DFT results

| compound | space group | system | functional | SHG walk-off angle (best PM direction, 1550 nm fundamental) [°] | optical anisotropy Δn (1550 nm) | short-wavelength phase-matching limit of the SHG output [nm] |
|---|---|---|---|---|---|---|
| rhombohedral HfMgO₃ | R3c, No. 161 | wavelength: 1550 | crystal optics for second-harmonic generation (r²SCAN's bands, shifted to HSE06's gap) | 0.6 | 0.022 | 589 |
| orthorhombic InScS₃ | Cmc2₁, No. 36 | wavelength: 1550 | crystal optics for second-harmonic generation (r²SCAN+rVV10's bands, shifted to HSE06's gap) | 5.7 | 0.359 | 482 |